{"compound": "La7Bi3N2", "space_group": "I4/mmm", "system": "neutral Bi vacancy (12-fold site), 24-atom cell", "method": "N12", "density of states N(E) averaged over approximately EF ± 0.4 eV [states/eV per atom]": 1.202}
{"compound": "Ag4Zn2SnSiO8", "space_group": "P1", "method": "SevenNet-0 (machine-learned potential)", "cell volume per atom [Å³/atom]": 14.5}
{"compound": "ordered inverse spinel Zn2TiO4", "system": "Sn replacing Zn (6-fold site), site fraction 1/8", "method": "r2SCAN", "total magnetization of the cell [Bohr magnetons]": 2, "maximum site-projected spin moment [Bohr magnetons]": 0.652}
{"compound": "Sn6CuAg5", "space_group": "R-3", "method": "PBEsol", "density of states N(E) averaged over approximately EF ± 0.4 eV [states/eV per atom]": 0.370, "shear modulus (VRH average) [GPa]": 24.77, "Young's modulus (Voigt–Reuss–Hill average) [GPa]": 67.10, "ω_max(Γ) of the simulation cell [cm⁻¹]": 193.7, "ν_VRH": 0.355, "speed of sound (longitudinal, polycrystalline) [km s⁻¹]": 3.630}
{"compound": "Mg2C3", "space_group": "Pnnm", "experiment": "formation enthalpy 79.5 kJ/mol (298 K)", "method": "AM05", "remark": "doubtful: it includes the strain energy of another functional's geometry", "heat of formation [eV/atom]": 0.33}
{"compound": "MgSc4PtCu2", "space_group": "R-3m", "system": "neutral missing Cu atom, 32-atom simulation cell", "method": "PBEsol", "density of states N(E) averaged over approximately EF ± 0.4 eV [states/eV per atom]": 0.848}
{"compound": "Cd3ZnSSe3", "space_group": "Amm2", "method": "RS-DDH", "calculated widest band gap in the vicinity of the Fermi level [eV]": 1.841, "calculated E_gap (HOMO-LUMO) [eV]": 1.841}
{"compound": "Sc2InGaN4", "space_group": "R3m", "method": "HSE06", "calculated widest band gap in the vicinity of the Fermi level [eV]": 2.129, "calculated E_gap (HOMO-LUMO) [eV]": 2.129}
{"compound": "MgRh3B", "space_group": "Pm-3m", "system": "Ga replacing B, 25% Ga doping", "method": "PBEsol", "density of states N(E) averaged over approximately EF ± 0.4 eV [states/eV per atom]": 0.781}
{"compound": "RuCoCu2Al6(11-20) surface", "space_group": "P3m1", "system": "slab thickness = 6.1 Å", "method": "r2SCAN", "density of states N(E) averaged over approximately EF ± 0.2 eV [states/eV per atom]": 0.534}
{"compound": "Mg3S2Se(010) surface", "space_group": "Immm", "system": "slab thickness = 10.6 Å", "method": "TASK", "ionisation energy [eV]": 5.23}
{"compound": "Ba2FeBiO6", "space_group": "I4/mmm", "method": "r2SCAN+rVV10", "remark": "not the ground state", "density of states N(E) averaged over approximately EF ± 0.4 eV [states/eV per atom]": 0.101, "spin polarisation in the vicinity of the Fermi level [%]": 44.57, "maximum site-projected spin moment [Bohr magnetons]": 2.845}
{"compound": "Sc3TiN4", "space_group": "Cmmm", "system": "C substituting for N (next to 5 Sc and 1 Ti), 1 in 16", "method": "AM05", "density of states N(E) averaged over approximately EF ± 0.4 eV [states/eV per atom]": 0.162}
{"compound": "SrGeV2O8(100) surface", "space_group": "C2/m", "system": "slab thickness = 12.6 Å", "method": "r2SCAN", "surface formation energy [J/m2]": 1.89}
{"compound": "Ba2YB2O6Cl", "space_group": "P21/m", "system": "neutral Ba vacancy (15-fold site), 48-atom cell", "method": "r2SCAN", "average outward breathing displacement of the defect's nearest neighbours [Å]": 0.121, "largest host-atom relaxation distance [Å]": 0.402}
{"compound": "TaWMo2Ge4Si4", "space_group": "Imm2", "method": "r2SCAN", "mass per unit volume [g/cm3]": 9.173, "average nearest-neighbor distance [Å]": 2.647, "unit-cell edge length a [Å]": 4.639, "b lattice parameter [Å]": 9.274, "c [Å]": 8.075, "mean bond length at the W site for 10-fold coordination [Å]": 2.672}
{"compound": "Sr2AlNbO6", "space_group": "Fm-3m", "system": "Na substituting for Sr, 25% Na", "method": "HSE06", "calculated E_gap (HOMO-LUMO) [eV]": 0.000}
{"compound": "Al5AsSb4", "space_group": "I-4", "system": "Bi replacing Sb, site fraction 1/16", "method": "LDA", "remark": "doubtful: it includes the strain energy of another functional's geometry", "substitutional energy [eV]": 0.45}
{"compound": "Ba2NiZn", "space_group": "R3m", "system": "(11-20) surface, 6.5 Å film", "method": "PBEsol", "surface formation energy [J/m2]": 0.58}
{"compound": "Cd4STe3", "space_group": "P-4m2", "system": "neutral missing Cd atom (next to 2 S and 2 Te), 32-atom supercell, referenced to the pure elements", "method": "r2SCAN+D4", "formation energy [eV]": 3.24}
{"compound": "Sr3SSe2", "space_group": "Immm", "system": "(010) surface, 12.3 Å film", "method": "rSCAN", "remark": "doubtful: it includes the strain energy of another functional's geometry", "surface formation energy [J/m2]": 0.41}
{"compound": "Au3In3BiSb2", "space_group": "P3m1", "method": "PET-MAD-S 1.6 (machine-learned potential)", "heat of formation [eV/atom]": -0.11}
{"compound": "Ti4In", "system": "(010) film, about 8 Å thick ({001} on the underlying tetragonal axes), with Tl for the outermost In", "method": "PBEsol", "magnetic moment per atom [μ_B/atom]": 0.28}
{"compound": "Y5Te(110) surface", "space_group": "P4/mmm", "system": "slab thickness = 8.0 Å", "method": "r2SCAN+D3(BJ)", "surface formation energy [J/m2]": 1.06}